First-principles data

| compound | space group | case | method | result |
|---|---|---|---|---|
| MnIrPt6 | I4/mmm | - | HSEsol | net moment 0.00 μB/atom |
| Ca3HfMn2O9 | P-3m1 | lattice parameters set to Sr3HfMn2O9 values | GGA-PBEsol | largest spin moment on one atom 2.574 μB |